First-principles data

Task: estimate the r2SCAN+rVV10 result for a Si atom (in Cl3Si; bonded to 3 Cl, and to O of the surface) of reacted SiCl4 (split into Cl3Si (on O) and Cl (on Zn)) on fluorinated ZnO(10-10) (wurtzite) with F at 11.9 per nm² (coverage 0.75 per nm²) (remark: the surface is metastable, as it has a lower form; other products may be lower).
Answer: shortest Si–Cl bond length 2.02 Å, maximum Si–Cl bond length 2.05 Å, Si–O bond length to the surface 1.61 Å and height h above the top non-H atom of the adsorbate-free slab 0.2 Å

Q: What does r2SCAN give for B substituting for Si at the coincidence interface of tetragonal MoSi2(110) with Ti-terminated TiN(111) (substituting for Si 0.5 Å from the interface plane, one solute atom per 0.71 nm², matched at 4:9 surface cells, rotated by 0.1°, TiN strained by 0.9% and 0.6%) (remark: not checked against measurements; an idealized interface, with no sites tried inside the TiN)?
A: The E_seg relative to a substitutional site in bulk MoSi2 (negative if bound) is -0.47 eV.

Task: estimate the r2SCAN+rVV10//rev-vdW-DF2 result for the reaction Al(N(CH3)2)(dmap)* → Al(N(CH3)2)* + dmap* on Al/Cu-terminated θ-CuAl2(101) (dmap: 1-dimethylamino-2-propoxide) (remark: this method puts whole depositions too far uphill).
Answer: ΔEr (each adsorbed species calculated separately) 0.45 eV

Q: What does optB88-vdW//rev-vdW-DF2 give for the reaction HCOOH* → HCOO* + H* on Rh(211) precovered with 2.8 CH2CHCH2 per nm² (1.07 nm² cell) (remark: the same calculation in rev-vdW-DF2 missed its lab check on clean surfaces' barriers)?
A: The energy barrier for the surface reaction from the adsorbed initial state is 0.26 eV, the reverse activation energy relative to the separately adsorbed products is 1.04 eV and the change in apparent activation energy relative to the clean surface, both measured from the gas phase is 0.25 eV.